With DFT (PBEsol), we obtain for LiKSSe4 in I-4 (remark: doubtful) an average high-frequency dielectric constant of 7.861 and a long-wavelength index of refraction (isotropic average) of 2.804.
With r2SCAN meta-GGA, we obtain for CaCu2SiS4 in I-42m a static k value of 10.
With r2SCAN meta-GGA, we obtain for Ti2N in P-3m1 a calculated density of 4.921 g/cm3, an average nearest-neighbor distance of 2.090 Å, a cell parameter a of 2.991 Å, a unit-cell parameter c of 4.779 Å and an avg. NN distance at the Ti site (3 neighbors) of 2.090 Å. In the lab, Ti2N (P42/mnm) shows a density of 4.91 g/cm³ (X-ray density).
Calculations on V4WRu in Cmmm (-1% (001) biaxial strain) with PET-MAD-S 1.6 (machine-learned potential) yield a lowest zone-center optical phonon frequency (negative if imaginary) of 156.2 1/cm.
Calculations on 3R-YCuO2 (+1% (11-20) biaxial strain) with MACE-MPA-0 (machine-learned potential) yield a strain energy E_s of 2.280 meV per atom and an avg. in-plane stress (+ = tension) of 2.289 GPa.
With r2SCAN+D3(BJ), we obtain for FrNa2AsTe4 in I-42m a lowest zone-center optical phonon frequency (negative if imaginary) of 11.27 1/cm.
With r2SCAN meta-GGA, we obtain for Ta2MoN3 in P-62c an electronic DOS in a window of about ±0.4 eV centered on the Fermi energy of 0.362 states/eV per atom.
With DFT (PBEsol), we obtain for BAlAs2 in Pmm2 (+3% (001) biaxial strain) (remark: without LO-TO splitting) a top zone-centre optical mode of 604 1/cm.
With HSE06 hybrid DFT, we obtain for ScMnRh2 in P4/mmm a calculated E_gap of 0.0 eV.
With r2SCAN meta-GGA, we obtain for SrPt2Al9 in P6/mmm a cell volume per atom of 19 Å3/atom.
With r2SCAN meta-GGA, we obtain for Sc3TaO7 in C2221 (remark: without LO-TO splitting) a top zone-centre optical mode of 948 1/cm.
With DFT-LDA, we obtain for V3Nb in P4/mmm (fixed V3W cell) an electronic DOS in a window of about ±0.2 eV centered on the Fermi energy of 1.632 states/eV per atom and an average electron speed at the Fermi level of 3.699 10⁵ m/s.
Calculations on TiPtAl in P63/mmc (+2.4% uniaxial strain along [11-20], other dimensions held) with EAM (force field) yield a strain energy E_s of 5.153 meV per atom and a uniaxial tensile stress (negative in compression) of 4.158 GPa.
With r2SCAN+rVV10, we obtain for Hf3TaTi6Ir2 in R3m (remark: doubtful: it includes the strain energy of another functional's geometry) an E_f of -0.4 eV per atom.
With DFT-LDA, we obtain for BaCaZnTe3 in Cmcm an E_f of -1.3 eV per atom.
Calculations on CuAlSnSe4 in I-4 with r2SCAN meta-GGA yield a cell volume per atom of 25 Å3/atom.
Calculations on CdIn2SiAs4 in I-42m with r2SCAN meta-GGA yield an electron band mass of 0.04 m_e.
Calculations on Na2TlPS4 in I-42m with MACE-MPA-0 (machine-learned potential) yield a lowest zone-center optical phonon frequency (negative if imaginary) of 23.53 1/cm.
Calculations on Ru2Rh4In5Ga in I4mm (+3% uniaxial strain along [110]) with DFT (PBEsol) yield a cell volume per atom of 16 Å3/atom.
With HSEsol+SOC, we obtain for chalcopyrite-type ZnGeP2 (+1% (110) biaxial strain, out-of-plane dimension fixed) a lowest zone-center optical phonon frequency (negative if imaginary) of 101.5 1/cm.
Calculations on Au2CdSiTe4 in I-42m with HSE06 hybrid DFT yield a calculated minimum vertical band gap of 0.374 eV and a directionally averaged hole effective mass (harmonic mean) of 0.094 m_e.
Calculations on PbMg4Te2SSe2 in Cm with PET-OMAD-S (machine-learned potential) yield an E_f of -0.9 eV per atom.
Calculations on NbAs in P-6m2 with DFT-LDA yield an electronic DOS in a window of about ±0.2 eV centered on the Fermi energy of 0.207 states/eV per atom, an average electron speed at the Fermi level of 3.367 10⁵ m/s, a ħω_p (directional average) of 2.056 eV, a free-carrier plasma energy in the ab plane of 1.708 eV, an unscreened plasma frequency along c of 2.616 eV and an orientationally averaged ρλ figure of merit of 49.27 10⁻¹⁶ Ω m².
With vdW-DF-cx, we obtain for LuTi2Ga4 in I4/mmm a calculated E_gap of 0.0 eV.